Simulation summary

formula; space group; case; functional; remark; substitution energy [eV]
hexagonal tungsten silicide; P6222; Cr_{W}, 1 out of 9; SevenNet-0 (machine-learned potential); -; 0.0
Mn5Si3-type Zr5Si3; P63/mcm; Ag_{Zr} (8-fold site), 1 out of 20; r²SCAN+SOC; -; 2.3
CuCo2Sn2; P2/c; Ni_{Co} (11-fold site), 1 out of 12; r2SCAN; -; -0.5
chalcopyrite magnesium silicon diphosphide; -; Ir_{Mg}, 1 out of 10; vdW-DF-cx; doubtful: it includes the strain energy of another functional's geometry; 2.2
HfTa2MoC3; R3m; Ti_{Ta} (site 1 of 2), 1 out of 8; HSE06; -; -0.5
BaSrCl4; R-3m; I_{Cl} (10-fold site), 1 out of 16; r2SCAN; -; 1.5
Ca2Ru2O7; I41/amd; P_{O} (next to 2 Ru), 1 out of 28; PBEsol; -; 4.3
Y3Pd2Sn3; P31m; Co substituting for Pd, 1 in 6; PBEsol; -; 1.4
HfAuN; R-3m; Cu_{Au}, 1 out of 8; PBEsol+SOC; -; 0.9
Nb4N5; I4/m; In_{Nb}, 1 out of 16; AM05; doubtful: it includes the strain energy of another functional's geometry; 5.1
HfCuSn; I4/mmm; Pb substituting for Sn, 1 in 10; MACE-MPA-0 (machine-learned potential); -; 0.9
Mo3Rh5; Amm2; Mn_{Mo} (site 3 of 3), 1 out of 12; PET-OMat-S (machine-learned potential); -; 0.2
Au4InSn2; Pbam; Zn_{In}, 1 out of 4; r2SCAN; -; 0.5
tetragonal SrHfO3; I4/mcm; W substituting for Hf, 1 in 6; WC; doubtful: it includes the strain energy of another functional's geometry; 5.7
L10 NiPt; P4/mmm; Ga substituting for Pt, 1 in 16; PBEsol; -; -1.1
TaNbN; P-3m1; W_{Nb}, 1 out of 8; LDA; doubtful: it includes the strain energy of another functional's geometry; 1.3
barium iridium trioxide; C2/c; La_{Ba} (10-fold site), 1 out of 6; r²SCAN+rVV10; -; -1.8
chalcopyrite cadmium tin diphosphide; I-42d; Mo_{Cd}, 1 out of 8; PBEsol; -; 1.4
keatite (silicon(IV) oxide); -; As_{Si} (site 1 of 2), 1 out of 12; HSE06; -; 7.0
La3ZnO6; Cmc21; Ga_{Zn}, 1 out of 4; mBEEF; doubtful: it includes the strain energy of another functional's geometry; -3.3
ThIn2PbTe4; P2/m; Zn_{In} (site 1 of 2), 1 out of 8; PBEsol; -; 1.1
Y2AgNi3Ge4; C222; Al substituting for Ge (site 2 of 3), 1 in 12; PBEsol; -; -0.1
V7Pd; I4/mmm; Ni substituting for Pd, 1 in 4; HSE06; -; 0.6
Mn2PtGe; P4/mmm; In_{Ge}, 1 out of 8; PET-OMat-S (machine-learned potential); -; 0.6
Ag2SeO4; Fddd; Zn substituting for Ag, 1 in 8; HSE06; doubtful: it includes the strain energy of another functional's geometry; -0.3
ZrCo6Ge6; Immm; Si_{Ge} (site 3 of 3), 1 out of 12; r2SCAN; -; -0.7
Hg2Zn4SeTe5; Cm; Cd_{Hg} (next to 2 Se and 2 Te), 1 out of 6; PBEsol; -; -0.6
Sc5HfCu4; P4/mmm; Nb_{Hf}, 1 out of 4; r2SCAN; -; 0.2
PtGaGe; F-43m; Au_{Pt}, 1 out of 8; PET-OMat-S (machine-learned potential); -; 1.1
HfZrCN; P4mm; Nb_{Zr} (next to 2 C and 4 N), 1 out of 12; PET-OMAD-S (machine-learned potential); -; 1.3
Pb2As3O6Br; P21/m; S_{Br}, 1 out of 4; r²SCAN+rVV10; -; 2.7
fluorite-type PtSn2; Fm-3m; Cd_{Pt}, 1 out of 8; PET-OMat-S (machine-learned potential); -; 2.0